Simulation summary

crystal, case, theory, remark, ¹⁷O quadrupolar coupling constant C_Q [MHz]
low-density a-InGaZnO4 (ρ = 5.24 g/cm³), "O atom (bonded to 2 Ga and 1 Zn at 1.87 to 2.02 Å), defect-free, quenched sample 4", r2SCAN with semicore states, such values missed their lab check; a learned potential made the glass, 4.34